Simulation summary

* Zn2SnO4 (P4122) with 12.5% Hf substitution for Zn (3.1×10²¹ cm⁻³), periodic array of neutral dopants, site beside 6 O, at the undoped r2SCAN lattice, site symmetry 1: DFT-r2SCAN (remark: not checked against measurements; another form is close in energy, and other methods may prefer it) mean bond distance between the hafnium atom and its first neighbours 2.094 Å, shortest Hf nearest-neighbor distance 1.974 Å, longest Hf nearest-neighbor bond length 2.240 Å, displacement of the Hf atom from its ideal lattice site 0.08 Å, average nearest-neighbor distance of the replaced atom in the undoped crystal 2.123 Å, mean linear strain ε_lin if the fixed-cell constraint were released 1.388 %